Formula	Symmetry	System	Functional	Ionisation energy [eV]
(010)-oriented H$_2$SiCO surface	Cmc2$_1$	-	r2SCAN+rVV10	5.4
(131)-oriented lithium metahafnate surface	C2/c	-	r²SCAN	5.8
(010)-oriented Hg$_3$SeS$_2$ surface	Cc	-	r2SCAN+rVV10	5.7
(100)-oriented vanadia surface	P4$_2$/mbc	-	r²SCAN	8.4
(010)-oriented beryllium sulphide surface	Cc	-	r²SCAN	5.3
(110)-oriented nickel dinitrate surface	P2$_1$/c	-	r2SCAN+U+rVV10	7.9
(111)-oriented copper(II) molybdate-III surface	-	-	r2SCAN+U+rVV10	7.4
(01$\bar{1}$2)-oriented La$_4$O$_4$TeSe surface	P$\bar{3}$m1	-	r²SCAN	3.8
Cu2GaAlTe4	Pmn21	(010) surface	r2SCAN+rVV10	4.7
Cu2GeO3	P63/mmc	(10-10) surface	r²SCAN	5.3
(100)-oriented MgInAlS$_4$ surface	Pnma	-	r2SCAN+rVV10	6.9
(110)-oriented GaCrSiO$_5$ surface	Pnnm	-	r²SCAN	7.3
(111)-oriented Cs$_2$ZrSnTe$_4$ surface	P2/m	-	r2SCAN+rVV10	3.5
(110)-oriented Li$_6$O(AsO$_4$)Cl surface	F$\bar{4}$3m	-	r²SCAN	6.5
(001)-oriented RbHfON surface	P4/nmm	-	r2SCAN+rVV10	2.4
(10$\bar{1}$)-oriented Na$_3$BiO$_4$ surface	P2/c	-	r²SCAN	5.5
(20$\bar{1}$)-oriented Ba$_3$Fe$_2$Ta$_6$O$_{21}$ surface	C2/c	-	r2SCAN+U	6.4
(010)-oriented rhodium orthovanadate surface	Cmcm	-	r2SCAN+U	7.0
(001)-oriented Cs$_2$GaAlSe$_4$ surface	C2/c	-	r²SCAN	4.8
In3AsSe3	Pmn21	(110) surface	r2SCAN+rVV10	6.0
(120)-oriented sodium niobium oxide surface	Pnma	-	r²SCAN	7.1
(010)-oriented Zn$_2$InSbTe$_2$ surface	Imm2	-	r2SCAN+rVV10	5.0
(100)-oriented Ni$_8$Cr$_2$O$_{11}$ surface	P$\bar{1}$	-	r2SCAN+U	4.5
(120)-oriented yttrium oxytungstate surface	P2$_1$2$_1$2$_1$	-	r²SCAN	6.3